Calculated properties

With r²SCAN, we obtain for the complex formed by a Ga dopant on a Ti site and a vacant O site (Ga$_{\mathrm{Ti}}$–Va$_{\mathrm{O}}$) in rutile TiO$_{2}$ in P4$_{2}$/mnm, #136 (charge +1, atom: Ga with 5 O at 1.86 to 1.97 Å, part of the defect) a ground-state partial charge on gallium from Bader analysis of 1.97 e. Calculations on the complex formed by a Li dopant on a Ga site and a Si dopant on a Ga site (Li$_{\mathrm{Ga}}$–Si$_{\mathrm{Ga}}$) in monoclinic Ga$_{2}$O$_{3}$ (Ga site (4 × O, 1.84–1.87 Å) + Ga site (6 × O, 1.94–2.07 Å), q = -1) with r²SCAN yield a mean net Bader charge of 2 gallium atoms located 4.0 Å from the center of the defect (algebraically higher of 2 site types there) of 2.00 e and a Bader effective charge of an individual Ga atom at a distance of 4.5 Å from the defect center of 2.00 e.